Simulation summary

- Ge(111) covered by 1 ML H (one per top Ge atom), etch step (*Ge)SiBr3 + Br(g) → *Ge• + SiBr4(g) (Br• breaking the last Si-Ge back bond, from the Si side), 1.25 nm² cell: rev-vdW-DF2//r²SCAN+rVV10 (remark: not checked against measurements; the gas has taken charge in one state, which semilocal DFT tends to put too low; without the halogen atom's spin-orbit coupling) adsorption energy before reaction (negative if bound) -0.47 eV
- clean (100) facet of TiN, ordered monolayer of the thiol C6H5F9S (R-SH → RS* + ½ H2, R = 1H,1H,2H,2H-perfluorohexyl), 3.2 molecules per nm², 2 per cell: r²SCAN+rVV10 on rev-vdW-DF2 geometries (remark: not checked against measurements) reaction energy per molecule (from the uncoated surface and the gas, negative if favourable) -1.86 eV, work function of the uncoated surface 2.79 eV
- reaction Ta(Cp)* + H* → Ta* + CpH* on N-terminated ε-TaN(10-11): harmonic transition-state theory on optB88-vdW//rev-vdW-DF2 (remark: the same calculation in rev-vdW-DF2 missed its lab check on barriers; only an estimate, as no saddle converged) log10 of the forward rate constant in s⁻¹ (200 °C, per site at unit coverages) -30.3, log10 of the forward rate constant in s⁻¹ (300 °C, per site at unit coverages) -22.5, log10 of the forward rate constant in s⁻¹ (400 °C, per site at unit coverages) -17.1, log10 of the backward rate constant in s⁻¹ (300 °C, per site at unit coverages) -3.9
- acetic acid adsorbed on bare β-Si3N4(10-10), coverage 0.76 per nm², reacted: split into C2H3O2 (on Si) and H (on N), 1 O-H bond opened: r²SCAN+rVV10 (remark: not checked against measurements; other products may be lower) reactive adsorption energy from the gas (negative if exothermic) -5.72 eV
- amorphous In-Ga oxide (In:Ga = 1:5), In atom (bonded to 6 O; 3.73 Å from the defect) at an O vacancy (charge 0; the missing O was bonded to 3 Ga; nearest metals Ga at 1.4 Å, Ga at 1.7 Å, Ga at 2.8 Å, Ga at 3.1 Å and Ga at 3.3 Å): r2SCAN (remark: such values missed their lab check, which had only other elements; a learned potential made the glass; includes a lasting rearrangement of the glass) quadrupole coupling C_Q of ¹¹⁵In 201 MHz, field-gradient asymmetry η 0.26
- reaction Al(C2H5)(Cp)* → Al(Cp)* + C2H5* on Al/Ru-terminated RuAl(110): optB88-vdW//rev-vdW-DF2 (remark: the same calculation in rev-vdW-DF2 missed its lab check; an adsorbate's ring lies on the surface, and has nearly left its metal) activation barrier from the adsorbed reactant 0.53 eV
- Cu_6 cluster on α-cristobalite SiO2(101) with 4.9 single silanols per nm², lowest form found, unreacted with the surface: PBEsol (remark: the same calculation in r2SCAN+rVV10 missed its lab check; the intact adatom is only metastable; a cluster changed between flat and heaped in this method; the flat form isn't level) binding energy per atom against isolated adatoms (positive if bound) 1.76 eV
- charge-compensated La/Y co-doped polar orthorhombic Hf0.5Zr0.5O2 (Pca2_1) with La on 6.25% and Y on 6.25% of cation sites and vacancies on 3.12% of O sites, stress-free, one quasi-random Hf14Zr14La2Y2O62 cell, single domain, axis 1 the long one and 3 along the polarization as counted from fluorite: HSE06 (remark: not checked against measurements) elastic constant C11 306 GPa, elastic constant C22 372 GPa, elastic constant C33 378 GPa, elastic constant C23 130 GPa, elastic constant C13 103 GPa, elastic constant C12 125 GPa
- CoSi2 (cobalt disilicide) in Fm-3m, cleavage through a sheet of Se on Si sites in the (111) plane, fluorite-type structure, 2.05 Se per nm² or 1 per 4 primitive cells of the plane, neutral cell, cut between atomic planes 1.53 Å apart, with Si outermost on both sides: RPBE on rescaled r²SCAN geometries (remark: not checked against measurements) change in the rigid work of separation per Se atom (from the pure crystal's) -2.00 eV, peak traction (in rigid separation, estimated at r2SCAN's peak opening) 21.0 GPa, relative change in the peak traction (from the pure crystal's, estimated at r2SCAN's peak opening) -16.6 %
- fluorinated wurtzite ZnO(10-10), with 11.9 F per nm², ligand transfer F* + Sn(CH3)4 → CH3* + SnF(CH3)3, which hands CH3 to a top Zn atom (originally bonded to 4 F and 1 O), 1.34 nm² cell: rev-vdW-DF2//r²SCAN+rVV10 (remark: not checked against measurements; the surface is metastable, as it has a lower form) adsorption energy before reaction (negative if bound) -0.37 eV, reaction energy (from the separated reactants to the separated products) 0.39 eV, reaction energy (from the separated reactants to the adsorbed products, before desorption) -0.40 eV, desorption energy of the gaseous product 0.79 eV, reaction energy (from the separated reactants to the separated products, in the surface's lowest form found) 0.16 eV
- clean (10-10) facet of AlN, ordered monolayer of the amine C18H39N (R-NH2 → RNH2*, R = octadecyl), 2.59 molecules per nm², 2 per cell: r²SCAN+rVV10 on rev-vdW-DF2 geometries (remark: this kind of calculation missed its lab check; such changes were mostly too negative; protons moved, so the layer isn't quite the equation's product) change in work function on coating (the step in the vacuum level, with no band bending) -0.89 eV
- AlI3 on Al/Ir-terminated IrAl(110) with 2.9 preadsorbed CH2CHCH2 per nm², 1.02 nm² cell: rev-vdW-DF2 (remark: this method missed its lab check on clean surfaces) adsorption energy (negative if bound) -2.57 eV
- H2O adsorbed on Ir(211) precovered with 12.8 F per nm², 1.09 nm² cell: optB88-vdW//rev-vdW-DF2 (remark: the same calculation in rev-vdW-DF2 missed its lab check on clean surfaces; the layer rearranges into a higher form than its reference, and a lower one may exist) adsorption energy (negative if bound) -1.40 eV, change in adsorption energy from the clean surface (positive if weaker) -0.69 eV
- interstitial O in amorphous In-Ga-O with an In/Ga atomic ratio of 1/1, at a site where it rests at charge 0 as a peroxide ion, with O bonded to In at 2.26 Å, In at 2.31 Å, In at 2.41 Å, and O bonded to In at 2.16 Å, In at 2.30 Å, Fermi level at the conduction band minimum, against ½O2: DD-PBE0 (remark: a learned potential made the glass; not checked against measurements, and a related check on crystals missed; a single hole may be bound too weakly; one site in one model; a lower form of another sort isn't counted) formation energy (charge -1) 0.05 eV
- Al(N(CH3)2)2(dmap) adsorbed on Al-terminated NiAl(100), dmap: 1-dimethylamino-2-propoxide: optB88-vdW//rev-vdW-DF2 (remark: the same calculation in rev-vdW-DF2 missed its lab check on binding energies) harmonic free energy of adsorption at 10 Pa (200 °C) -1.82 eV, harmonic free energy of adsorption at 10 Pa (300 °C) -1.48 eV, harmonic free energy of adsorption at 10 Pa (400 °C) -1.15 eV
- interstitial H in amorphous Ga2O3, 180-atom sample no. 5: r²SCAN + transition-state theory (remark: a learned potential made the glass; not checked against measurements) ratio of the proton's diffusivity to the deuteron's (at 100 °C) 1.5
- 4H-silicon carbide, Be_Si-N_C pair, 4H polytype, charge 0, spin 1/2, on the hexagonal site of C and the hexagonal site of Si, about Cs symmetry, nucleus: Si with 4 C at 1.86 to 1.89 Å, 1.86 Å from the atom with the most spin: PBEsol on HSE06 geometries (remark: the isotropic part lacks core polarization) isotropic ²⁹Si hyperfine coupling a 15.1 MHz, axial ²⁹Si hyperfine coupling b (A∥ = a + 2b) -0.20 MHz
- gallium zinc oxide (amorphous, 2 Ga per 1 Zn), O atom (bonded to 3 Ga; 2.94 Å from the defect) at an O vacancy holding one H (charge +1; as H on metal; the missing O was bonded to 3 Ga; nearest metals Ga at 1.6 Å, Ga at 2.2 Å, Ga at 2.7 Å, Zn at 3.2 Å and Ga at 3.5 Å): HSE06 on r²SCAN geometries (remark: such values missed their lab check; a learned potential made the glass) quadrupole coupling C_Q of ¹⁷O 5.76 MHz
- zinc-blende ZnSe in F-43m, Fe on Zn's site, in its lowest form at each charge: HSE06 (remark: not checked against measurements) transition level above valence band (+1/0) 0.31 eV, pressure coefficient of the transition level's height above the valence band (+1/0) -11 meV/GPa, pressure coefficient of the transition level's depth below the conduction band (+1/0) 83 meV/GPa; vs expt.: ZnSe (F-43m): defect level above the valence band 1.25 eV (for Fe, single donor (0/+))
- a single Nb adatom on monolayer WSe2: r²SCAN+rVV10 (remark: this method missed its lab check on metal adatoms; the adatom is metastable, as it's lower once it enters or rearranges the surface; the program warned about an electronic state) adsorption energy from the free atom (negative if bound) -1.684 eV
- rutile tin dioxide, N_O-N_O pair, charge 0, spin 1, about C2h symmetry, nucleus: Sn with 5 O at 2.03 to 2.08 Å and 1 N at 2.10 Å, 2.1 Å from the atom with the most spin, mean of 2 alike: HSE06 net spin on the atom (in its Voronoi cell) -0.005 electrons, net s spin on the atom (in its PAW sphere) -0.007 electrons, net p spin on the atom (in its PAW sphere) -0.008 electrons, net d spin on the atom (in its PAW sphere) 0.001 electrons, net f spin on the atom (in its PAW sphere) 0.003 electrons
- an As vacancy with added H near the interface of Al2O3 on cation-terminated In0.5Ga0.5As(001), 7.9 Å into the In0.5Ga0.5As from interface 1, the upper cation-terminated (001) face of In0.5Ga0.5As against Al2O3: HISS (remark: one site in one model; a metastable level in HSE06; the same calculation in HSE06 missed its lab check) transition level above valence band of In0.5Ga0.5As (+2/+1) 0.59 eV
- gaseous AsH(NEtMe)2⁻, doublet, anion of: bis(ethylmethylamino)arsine: ωB97X-D3(BJ) (remark: the ion is at best metastable) zero-point energy 6.154 eV
- P42/nmc tetragonal Hf0.5Zr0.5O2, Ba on 6.25% of cation sites, compensating O vacancies on 3.12% of O sites, clamped to the polar phase's (001) plane at +2% biaxial strain, in its own lowest orientation, one quasi-random Hf15Zr15Ba2O62 cell: r2SCAN (remark: the same calculation in r2SCAN+rVV10 missed its lab check; the tetragonal cell is distorted, and is tetragonal only on average) energy relative to the polar Pca21 film 2.9 meV per formula unit